DFT results

crystal; system; theory; remark; solute binding energy at the most stable site relative to a substitutional site in bulk Mo, negative if bound [eV]
Au segregated at the Σ5 (210)[001] symmetric tilt grain boundary in bcc Mo; one solute atom per 0.89 nm²; r2SCAN meta-GGA; this method missed its lab check; -1.36